Simulation summary

When Ge on Al's site next to a vacancy of O in alpha-Al2O3 (space group R-3c) (charge -2, spin 1/2, about C1 symmetry) is calculated with r²SCAN on HSE06 geometries, the total spin population on the Al atoms is 0.17 electrons, the total spin population on the Ge atoms is 0.51 electrons and the total spin population on the O atoms is 0.33 electrons.